Computed values

Compound & System & Functional & Remark & Core-level Ru 3d5/2 binding-energy shift (relative to Ru bonded to 7 C in gaseous Ru(dmbd)(CO)3, after adding the adsorbate-free surface's work function) [eV] \\
\hline
Mo(110) surface with a 1/2 ML (2×1) oxygen overlayer in threefold sites & Ru atom (in C8H10O2Ru; bonded to 6 C, and to O and 2 Mo of the surface) of reacted tricarbonyl(2,3-dimethylbutadiene)ruthenium (split into C8H10O2Ru (on Mo and O) and CO (on Mo)), coverage 0.89 per nm² & PBEsol ΔSCF on r2SCAN+rVV10 geometries & not checked against measurements; other products may be lower; less sure for a transition metal in a compound & -1.52 \\